Computed values

DFT-r2SCAN gives an In atom (bonded to 5 O; 3.86 Å from the defect) at interstitial H (charge -1; as H on metal; nearest metals In at 1.9 Å, In at 2.0 Å, In at 2.8 Å, In at 3.3 Å and In at 3.6 Å) in amorphous In₂O₃ (a-In₂O₃) (remark: not checked against measurements; a learned potential made the glass; usually not the lowest form at this charge; without the cell's charged background, about 0.2 eV higher per unit of positive charge; with the core hole its sign may differ) an initial-state In 1s binding-energy shift (relative to its element's mean in the defect-free film) of -0.15 eV and an initial-state In 1s binding-energy shift (relative to the same atom without the defect) of 0.03 eV.
DFT-r2SCAN gives an In atom (bonded to 6 O; 3.00 Å from the defect) at interstitial H (charge -1; as a hydroxyl; nearest metals Zn at 2.5 Å, Zn at 2.7 Å, In at 2.7 Å, In at 3.0 Å and In at 3.0 Å) in a-In-Zn-O (cation ratio In:Zn = 2:1) (remark: not checked against measurements; a learned potential made the glass; the structure isn't a minimum in HSE06; it may ionize in a larger cell; metals trap two of the electrons, and in HSE06 such forms are almost never as stable as charge +1; includes a lasting rearrangement of the glass; without the cell's charged background, about 0.2 eV higher per unit of positive charge; with the core hole its sign may differ) an initial-state In 1s binding-energy shift (relative to its element's mean in the defect-free film) of -0.24 eV and an initial-state In 1s binding-energy shift (relative to the same atom without the defect) of 0.10 eV.
DFT-r2SCAN gives an In atom (bonded to 6 O; 3.57 Å from the defect) at interstitial H (charge -1; as a hydroxyl; nearest metals Zn at 2.5 Å, Zn at 2.6 Å, In at 2.8 Å, Ga at 3.0 Å and In at 3.2 Å) in amorphous In-Ga-Zn-O (In:Ga:Zn = 2:1:3) (remark: not checked against measurements; a learned potential made the glass; it may ionize in a larger cell; metals trap two of the electrons, and in HSE06 such forms are almost never as stable as charge +1; includes a lasting rearrangement of the glass; without the cell's charged background, about 0.2 eV higher per unit of positive charge; with the core hole its sign may differ) an initial-state In 1s binding-energy shift (relative to its element's mean in the defect-free film) of 0.08 eV and an initial-state In 1s binding-energy shift (relative to the same atom without the defect) of 0.35 eV.
DFT-r2SCAN gives an In atom (bonded to 5 O; to 6 O without the defect; 2.38 Å from the defect) at an O vacancy (charge +2; the missing O was bonded to 1 In and 4 Zn; nearest metals Zn at 2.0 Å, Zn at 2.1 Å, Zn at 2.3 Å, In at 2.4 Å and Zn at 3.0 Å) in a-In-Zn-O (cation ratio In:Zn = 1:3) (remark: not checked against measurements; a learned potential made the glass; includes a lasting rearrangement of the glass; without the cell's charged background, about 0.2 eV higher per unit of positive charge; with the core hole its sign may differ) an initial-state In 1s binding-energy shift (relative to its element's mean in the defect-free film) of 0.32 eV and an initial-state In 1s binding-energy shift (relative to the same atom without the defect) of -0.02 eV.